Calculated properties

Calculations on an ordered monolayer of the thiol C11H24S (R-SH → RS* + ½ H2, R = undecyl) on bare Ni(111) surface (molecular coverage 5.5 nm⁻², 2 per periodic cell) with rev-vdW-DF2 (remark: not checked against measurements; uncertain by about 0.2 μB) yield a change in slab spin moment due to the molecular overlayer (ferromagnetic state) of -0.3 μB per molecule.
Calculations on an Al atom (bonded to 3 O at 1.75 to 1.81 Å and 1 In at 2.89 Å; 1.6 Å from the defect's centre; 0.3 Å into the amorphous Al2O3 from the interface) at an O vacancy (charge 0; 0.6 Å into the amorphous In3GaZn2O8 from the interface) in a stack of amorphous Al2O3 on amorphous In3GaZn2O8 with PBEsol ΔSCF on HSE06 geometries (remark: atoms' shifts narrowly missed their lab check; one small model of the interface; the frozen core made Al's shifts 12% off in test molecules) yield an Al 2p binding energy shift with respect to the same atom without the defect of -0.19 eV, an initial-state term of ΔEB(Al 2p) relative to the same atom in the defect-free model of 0.66 eV and a final-state contribution to the Al 2p core-level shift relative to the same atom without the defect of -0.85 eV.
With r²SCAN+rVV10, we obtain for Li and Ta co-doped wurtzite GaN (8.33% and 8.33% of cation sites, respectively) (cell relaxed to zero stress, single Ga40Li4Ta4N48 SQS, all units switched together via the layered hexagonal phase) (remark: this method missed its lab check; real films switch at far lower fields) a forward intrinsic coercive field (maximum-slope estimate from the switching path) of 26.5 MV/cm and an intrinsic coercive field for backward switching, from the steepest slope of the energy path of 26.2 MV/cm.
With PBEsol on r²SCAN geometries, we obtain for Bi migration by the vacancy mechanism in IrAl [Pm-3m] (on Al's site, paired with a vacancy of Al) (remark: not checked against measurements; an upper bound; activation energies built on it missed their lab check) a 3D migration barrier of 2.03 eV and a peak energy of the highest impurity–vacancy exchange step, measured from the most strongly bound impurity–vacancy pair of 1.21 eV.
With optB88-vdW//rev-vdW-DF2, we obtain for H2* → 2 H* on aluminum/nickel-terminated NiAl(110) precovered with 4.3 N(CH3)2* per square nanometre (0.94 nm² surface supercell) (remark: not checked against measurements) a reaction energy relative to isolated adsorbed species, without coadsorbate interactions of -0.64 eV.
With GGA-PBEsol, we obtain for Sn_2 on Si(111):CH3, one CH3 per outermost Si atom (lowest-energy isomer identified, without surface reaction) (remark: the same calculation in r2SCAN+rVV10 missed its lab check; the program warned about an electronic state) an E_bind per atom, free-atom reference (positive = stable) of 1.49 eV.
Calculations on the reaction Si3H8* → SiH3SiH2* + SiH3* on Ni/Si-terminated NiSi(111) precovered with 1.9 dmap per nm² (1.54 nm² cell, dmap: 1-dimethylamino-2-propoxide) with harmonic transition-state theory on rev-vdW-DF2 (remark: this method missed its lab check on clean surfaces' barriers; the layer has a lower arrangement that the search missed; getting through the layer probably has a higher barrier; only an estimate, as no saddle converged) yield a log10 kb (s⁻¹ per site, unit coverages) at 300 °C of -3.2 and a log10(reaction probability per collision from the gas) at 300 °C, site blocking by the layer ignored of -5.7.
Calculations on the reaction O-SiH2(NEt2)* + O → O-SiH2(NEtCHMe)* + OH (hydrogen abstraction by a radical; following O-H* + SiH2(NEt2)2 → O-SiH2(NEt2)* + HNEt2; the grafted Si is bonded to one O of the surface) on low-cristobalite SiO2(101) carrying 4.9 single (Q³) SiOH groups per 100 Å² (1.63 nm² surface cell) with rev-vdW-DF2//r²SCAN+rVV10 (remark: not checked against measurements) yield a net energy change from isolated reactants to isolated products of -0.56 eV.
Calculations on Si on O's site in rutile SnO2 [P42/mnm] (in the growth that favours it most, with chemical potentials relative to the elements of -3.45 eV for Si and -2.81 eV for O) with r²SCAN with HSE06 band edges (remark: an unsure finite-size correction; not checked against measurements) yield a formation energy with the Fermi level at midgap of 0.75 eV.
Calculations on one impact of a neutral 35 eV Ar atom on uncovered MgO(100) substrate (incident along the normal, aimed at a point 0.1 Å from the middle of the widest gap between the top atoms, on a line that passes 1.40 Å from O at the top and 1.45 Å from Mg at the top, slab at 0 K, depths below the host's highest atom, negative above it) with r²SCAN molecular dynamics (remark: the total energy wasn't well conserved; one trajectory, not a mean) yield a PE gain (t = 250.9 fs) of 11.47 eV and a PE gain (t = 334.2 fs) of 9.02 eV.
Calculations on gaseous Y(OMe) (name: methoxoyttrium) with binary-encounter-Bethe (BEB) theory on G0W0 levels//ωB97X-D3(BJ) (remark: not checked against measurements) yield a σ_ion (total, electron impact, 50 eV) of 11.4 Å², a σ_ion (total, electron impact, 70 eV) of 11.3 Å², a σ_ion (total, electron impact, 100 eV) of 10.6 Å², a σ_ion (total, electron impact, 200 eV) of 8.07 Å², a σ_ion (total, electron impact, 500 eV) of 4.65 Å² and a σ_ion (total, electron impact, 1000 eV) of 2.80 Å².
With DD-PBE0 on HSE06 geometries, we obtain for the Al-Zr pair (Al_Y–Zr_Y) in bixbyite Y2O3 (charge 0, spin 1/2, on the Y site with 6 O at a mean 2.28 Å and the Y site with 6 O at a mean 2.28 Å, about C1 symmetry, nucleus: Al with 4 O at 1.82 to 1.86 Å, part of the defect, 3.26 Å from the atom with the most spin) (remark: the isotropic part lacks core polarization) an isotropic ²⁷Al HFCC of 34.0 MHz and a ²⁷Al dipolar hyperfine coupling b (A∥ = a_iso + 2b) of 0.51 MHz.
With r²SCAN ΔSCF on r²SCAN+rVV10 geometries, we obtain for an F atom (bonded to Si, and to Hf of the surface; one of 3 alike) of intact adsorbed SiF4 on amorphous HfO2 with 6.7 F per nm² (coverage 0.84 per nm²) (remark: its lab check passed, but had no case like this; one small patch, and a learned potential made the glass; the surface is metastable, as it has a lower form; a bond of the surface opens) an EB(F 1s) (adsorbate-free surface E_vac = 0, calibrated to one experimental line) of 691.86 eV.
With HSE06 on r²SCAN geometries, we obtain for an H atom (neighbours Ga at 1.58 Å (which has 3 O), Ga at 1.76 Å (4 O); nearest O at 2.29 and 2.45 Å) at an O vacancy with one H 4.0 Å away (charge +1; as H on metal; the missing O was bonded to 3 Ga; the metals nearest to the vacant site are Ga at 1.7 Å, Ga at 2.1 Å, Ga at 2.4 Å, Ga at 3.0 Å and Ga at 3.4 Å) in amorphous oxide of Ga and Zn in the atomic ratio 5:1 (remark: such values missed their lab check, which had only other elements; a learned potential made the glass; includes a lasting rearrangement of the glass) a ²H C_Q of 0.108 MHz and a ηQ of 0.14.
Calculations on a Si dangling bond (three C back bonds) near the interface of SiO2 with the polar faces of 4H-SiC (0.8 Å into the 4H-SiC from interface 1, the Si face, (0001), of 4H-SiC against SiO2, total charge 0, reaction: Si-H + H′2 → Si-H′ + HH′) with HSE06 hybrid DFT (remark: one path at one site in one model; an end point may not be fully relaxed; the reactants have a lower arrangement; this method missed its lab check) yield an ETS − EIS of 2.70 eV.
With r2SCAN meta-GGA, we obtain for Sb at the Si position (Sb_Si) in sinoite (Si2N2O) (total magnetic moment 0 μB for q = -1 and 1 μB for q = -2) (remark: one charge is never the lowest (negative U); the same atoms are lower as another defect; such values missed their lab check) an emission FWHM at 0 K for hole capture in charge state -2 of 0.55 eV.